DFT results

When a defect pair of a Li-for-Ga substitution and a Si-for-Ga substitution in hexagonal GaN (charge 0, spin 1/2, about Cs symmetry, nucleus: Ga with 4 N at 1.93 to 1.96 Å, 1.94 Å from the atom with the most spin, mean of 2 alike) is calculated with HSE (remark: the isotropic part lacks core polarization), the A_iso(⁶⁹Ga) is -94.3 MHz and the Ga-69 dipolar hyperfine constant A_dip (A∥ = A_iso + 2A_dip) is 0.41 MHz.
When a defect pair of a N-for-O substitution and a Zn-for-Ga substitution in β-Ga2O3 (charge +2, spin 1, on the Ga site with 4 O at a mean 1.84 Å and the O site with 3 Ga at a mean 1.91 Å, about C1 symmetry, nucleus: Ga with 5 O at 1.89 to 2.05 Å, 3.05 Å from the atom with the most spin) is calculated with HSE (remark: the ground state is unsure; the isotropic part lacks core polarization), the A_iso(⁶⁹Ga) is 7.54 MHz and the Ga-69 dipolar hyperfine constant A_dip (A∥ = A_iso + 2A_dip) is 1.82 MHz.